DFT results

Compound & Case & Theory & Remark & Result \\
\hline
clean Ru(0001) & C atom (bonded to 2 H, O and C; one of 4 alike) of intact adsorbed Si(OEt)4, coverage 0.99 per nm² & RPBE ΔSCF on r2SCAN+rVV10 geometries & its lab check passed, but had no case like this; the hole is probably overscreened in this small cell & core-level C 1s binding energy (from the Fermi level, calibrated to one measured line) 286.73 eV \\
OH-terminated amorphous SiO2 (4.1 OH nm⁻²) & C atom (in C2H7NSi; bonded to 3 H and N; one of 2 alike) of the adsorbed product of the step O-H* + O-SiH(NMe2)2* → (O)2SiH(NMe2)* + HNMe2 (earlier: SiH(NMe2)3 binds at O-H and loses NMe2 as HNMe2), coverage 0.69 per nm² & r2SCAN ΔSCF on r2SCAN+rVV10 geometries & its lab check passed, but had no case like this; one small patch, and a learned potential made the glass; the surface is metastable, as it has a lower form; the product may have lower forms & core-level C 1s binding energy (from the vacuum level of the adsorbate-free surface, calibrated to one measured line) 291.43 eV \\
clean W(110) & C atom (bonded to 2 H and C, and to 3 W of the surface) of intact adsorbed (2,4-dimethylpentadienyl)(ethylcyclopentadienyl)ruthenium, coverage 0.88 per nm² & PBEsol ΔSCF on r2SCAN+rVV10 geometries & its lab check passed, but had no case like this; partly dissociated, with a bond stretched by over 18% & core-level C 1s binding energy (from the Fermi level, calibrated to one measured line) 284.87 eV \\
bare TiN(100) & C atom (bonded to 2 O and C) of intact adsorbed EtCOOH, coverage 0.86 per nm² & r2SCAN ΔSCF on r2SCAN+rVV10 geometries & its lab check passed, but had no case like this; at best metastable, as a reacted form is lower & core-level C 1s binding energy (from the Fermi level, calibrated to one measured line) 287.68 eV \\
gaseous trimethylamine (NMe3) & C atom (bonded to 3 H and N; one of 3 alike), isolated molecule & PBEsol ΔSCF on r2SCAN+rVV10 geometries & - & core-level C 1s binding energy (from the vacuum level, calibrated to one measured line) 291.28 eV; core-level C 1s binding-energy shift (relative to C bonded to 4 H in gaseous CH4) 0.44 eV \\
clean RuAl(110) & C atom (bonded to 3 H and C) of intact adsorbed EtSH, coverage 1.00 per nm² & PBEsol ΔSCF on r2SCAN+rVV10 geometries & its lab check passed, but had no case like this; at best metastable, as a reacted form is lower; the hole is probably overscreened in this small cell & core-level C 1s binding energy (from the Fermi level, calibrated to one measured line) 285.31 eV \\
OH-terminated amorphous InGaZnO4 (6.9 OH nm⁻²) & C atom (bonded to 3 H and Si; one of 2 alike) of intact adsorbed SiMe2(NMe2)2, coverage 0.86 per nm² & r2SCAN ΔSCF on r2SCAN+rVV10 geometries & its lab check passed, but had no case like this; one small patch, and a learned potential made the glass; the surface is metastable, as it has a lower form; a bond of the surface opens & core-level C 1s binding energy (from the vacuum level of the adsorbate-free surface, calibrated to one measured line) 289.09 eV \\
Mo(110), with half a layer of O in threefold hollows (2×1) & C atom (bonded to H and 2 C; one of 5 alike) of intact adsorbed PhSH, coverage 0.89 per nm² & PBEsol ΔSCF on r2SCAN+rVV10 geometries & its lab check passed, but had no case like this & core-level C 1s binding energy (from the Fermi level, calibrated to one measured line) 284.43 eV \\
bare Si(100), with buckled dimers (p(2×2)) & C atom (bonded to 3 C and N) of intact adsorbed tBuNH2, coverage 0.85 per nm² & HSE06 ΔSCF on r2SCAN+rVV10 geometries & - & core-level C 1s binding energy (from the vacuum level of the adsorbate-free surface, calibrated to one measured line) 292.09 eV \\
gaseous (1,5-cyclooctadiene)dimethylplatinum (PtMe2(cod)) & C atom (bonded to H, 2 C and Pt; one of 4 alike), isolated molecule & RPBE ΔSCF on r2SCAN+rVV10 geometries & its lab check passed, but lacked some of these elements & core-level C 1s binding energy (from the vacuum level, calibrated to one measured line) 290.08 eV; core-level C 1s binding-energy shift (relative to C bonded to 4 H in gaseous CH4) -0.76 eV \\
hydroxylated m-HfO2(-111) with terminal and bridging OH coverages of 2.3 and 2.3 nm⁻² & C atom (in C6H16HfN2; bonded to 3 H and C; C-C 1.53 Å) of the adsorbed product of the step O-H* + O-Hf(NEtMe)3* → (O)2Hf(NEtMe)2* + HNEtMe (earlier: Hf(NEtMe)4 binds at O-H and loses NEtMe as HNEtMe), coverage 0.76 per nm² & r2SCAN ΔSCF on r2SCAN+rVV10 geometries & its lab check passed, but had no case like this; the product may have lower forms & core-level C 1s binding energy (from the vacuum level of the adsorbate-free surface, calibrated to one measured line) 289.52 eV \\
bare, unpassivated (0001) surface of the α polymorph of Al2O3 & C atom (in C2H6N; bonded to 3 H and N; one of 2 alike) of reacted SiMe2(NMe2)2 (split into C4H12NSi (on Al and O) and C2H6N (on Al)), coverage 0.73 per nm² & PBEsol ΔSCF on r2SCAN+rVV10 geometries & its lab check passed, but had no case like this; other products may be lower & core-level C 1s binding energy (from the vacuum level of the adsorbate-free surface, calibrated to one measured line) 289.88 eV \\
HfO2/SiO2/Si(001) & added C atom (bonded to 3 H at 1.08 to 1.09 Å and 1 Si at 1.86 Å; 0.3 Å into the amorphous SiO2 from the Si/SiO2 interface at the channel's upper face) at a Si dangling bond (backed by two Si and one O) with added CH3 (charge 0; 0.2 Å into the amorphous SiO2 from the Si/SiO2 interface at the channel's upper face) in a stack & r2SCAN ΔSCF on HSE06 geometries & atoms' shifts narrowly missed their lab check; one small model of the interface & core-level C 1s binding energy (from the valence band maximum of Si, calibrated to one measured line) 283.28 eV \\
AlN(0001), with three F for every four top Al atoms & C atom (in C2H6Al; bonded to 3 H and Al) of reacted AlMe2Cl (split into C2H6Al (on Al and F) and Cl (on Al)), coverage 1.00 per nm² & HSE06 ΔSCF on r2SCAN+rVV10 geometries & its lab check passed, but had no case like this; the slab has an unscreened polarization field; the slab's own field lowers the top's lines by roughly 0.55 eV against the substrate's; other products may be lower & core-level C 1s binding energy (from the vacuum level of the adsorbate-free surface, calibrated to one measured line) 289.73 eV \\
Ir(111) slab with a p(2×2) array of O adatoms in threefold fcc positions (¼ monolayer) & C atom (in C2H5O; bonded to 2 H, O and C) of reacted Si(OEt)4 (split into C6H15O3Si (on Ir and O) and C2H5O (on Ir)), coverage 0.98 per nm² & r2SCAN ΔSCF on r2SCAN+rVV10 geometries & its lab check passed, but had no case like this; other products may be lower & core-level C 1s binding energy (from the Fermi level, calibrated to one measured line) 284.74 eV \\
bare NiSi(010), in the setting Pnma, whose b is the shortest axis & C atom (in C2F3O; bonded to O and C, and to Si and Ni of the surface) of reacted CF3COOH (split into OH (on Si) and C2F3O (on Ni and Si)), coverage 0.89 per nm² & RPBE ΔSCF on r2SCAN+rVV10 geometries & its lab check passed, but had no case like this; the thin slab distorts; the surface is metastable, as it has a lower form; other products may be lower & core-level C 1s binding energy (from the Fermi level, calibrated to one measured line) 284.44 eV \\
bare InP(110) & C atom (bonded to 3 H and C) of intact adsorbed EtOH, coverage 0.68 per nm² & r2SCAN ΔSCF on r2SCAN+rVV10 geometries & its lab check passed, but had no case like this & core-level C 1s binding energy (from the vacuum level of the adsorbate-free surface, calibrated to one measured line) 290.25 eV \\
clean Al(111) & C atom (in C2H5Zn; bonded to 3 H and C) of reacted ZnEt2 (split into C2H5Zn (on Al) and C2H5 (on Al)), coverage 0.91 per nm² & RPBE ΔSCF on r2SCAN+rVV10 geometries & its lab check passed, but had no case like this; other products may be lower; a charge-transfer final state, so the main line may lie higher & core-level C 1s binding energy (from the Fermi level, calibrated to one measured line) 284.61 eV \\
gaseous methylamine (MeNH2) & C atom (bonded to 3 H and N), isolated molecule & r2SCAN ΔSCF on r2SCAN+rVV10 geometries & - & core-level C 1s binding energy (from the vacuum level, calibrated to one measured line) 291.61 eV; core-level C 1s binding-energy shift (relative to C bonded to 4 H in gaseous CH4) 0.77 eV; initial-state part of the C 1s shift (relative to C bonded to 4 H in gaseous CH4) 0.96 eV; final-state (screening) part of the C 1s shift (relative to C bonded to 4 H in gaseous CH4) -0.19 eV \\
TaN(100) (cubic, clean, distorted) & C atom (bonded to N and 2 C) of intact adsorbed aniline, coverage 0.65 per nm² & PBEsol ΔSCF on r2SCAN+rVV10 geometries & its lab check passed, but had no case like this; the thin slab distorts; the surface is metastable, as it has a lower form; the slab is probably too thin, so it may be 0.4 eV off & core-level C 1s binding energy (from the Fermi level, calibrated to one measured line) 285.69 eV \\
bare MgO(100) & C atom (in CHO2; bonded to H and 2 O) of reacted HCOOH (split into CHO2 (on Mg) and H (on O)), coverage 0.71 per nm² & HSE06 ΔSCF on r2SCAN+rVV10 geometries & other products may be lower; less sure, as electrons probably drifted into a level that the hole pulls down & core-level C 1s binding energy (from the vacuum level of the adsorbate-free surface, calibrated to one measured line) 293.10 eV \\
clean NiAl(110) & C atom (bonded to H and 2 C, and to Ni of the surface; one of 2 alike) of intact adsorbed thiophene, coverage 1.08 per nm² & PBEsol ΔSCF on r2SCAN+rVV10 geometries & its lab check passed, but had no case like this & core-level C 1s binding energy (from the Fermi level, calibrated to one measured line) 284.53 eV \\